1. BaGd₂ZnO₅ [Pnma]: r2SCAN meta-GGA incompressibility 133 GPa
2. Au₄Ga₂Bi₃ [C2/m]: r2SCAN meta-GGA incompressibility 69 GPa
3. (H₆IO₆)(HSO₄) [P1̄]: r2SCAN+rVV10 incompressibility 16 GPa
4. Mo₄N₃ [Imm2]: r2SCAN meta-GGA incompressibility 356 GPa
5. YNiIr₂Si₂ [Imma]: r2SCAN meta-GGA incompressibility 200 GPa
6. C2H12F6N2Si [Pnnm]: r2SCAN+rVV10 incompressibility 18 GPa
7. Bi₂Ga₂Cr₂O₉ [Pbam]: r2SCAN+U incompressibility 106 GPa
8. Sc₅Ni₄Cu [P4/mmm]: r2SCAN meta-GGA incompressibility 112 GPa